First-principles data

N on O's site next to P on Si's site in alpha-quartz SiO2 (P3221) (charge -1, spin 1/2, about C1 symmetry, nucleus: O with 1 Si at 1.60 Å and 1 P at 1.71 Å, 1.71 Å from the atom with the most spin) was studied in DD-PBE0 on HSE06 geometries (remark: this charge is never the stable one), where its isotropic ¹⁷O hyperfine coupling a equals -120 MHz, its axial ¹⁷O hyperfine coupling b (A∥ = a + 2b) equals -29.4 MHz, its quadrupole coupling eQVzz/h of ¹⁷O equals -5.71 MHz and its net spin on the atom (in its Voronoi cell) equals 0.177 electrons. Aluminum at the hafnium position in monoclinic hafnium oxide (P2_1/c) (charge +1, spin 1, about C1 symmetry, nucleus: O with 3 Hf at 2.05 to 2.15 Å, 4.65 Å from the atom with the most spin) was studied in PBEsol on HSE06 geometries (remark: a lower, rearranged state exists), where its isotropic ¹⁷O hyperfine coupling a equals -4.52 MHz, its axial ¹⁷O hyperfine coupling b (A∥ = a + 2b) equals -8.43 MHz and its net spin on the atom (in its Voronoi cell) equals 0.110 electrons. Within HSE, interstitial O next to interstitial O in α-Al2O3 (R-3c) (charge -1, spin 1/2, about C1 symmetry, nucleus: O with 4 Al at 1.83 to 1.99 Å, 2.29 Å from the atom with the most spin) (remark: this charge is never the stable one) is found to have an isotropic ¹⁷O hyperfine coupling a of -10.2 MHz, an axial ¹⁷O hyperfine coupling b (A∥ = a + 2b) of -3.29 MHz, a quadrupole coupling eQVzz/h of ¹⁷O of 2.47 MHz, a field-gradient asymmetry η of 0.46, a net spin on the atom (in its Voronoi cell) of 0.017 electrons and a net s spin on the atom (in its PAW sphere) of 0.001 electrons.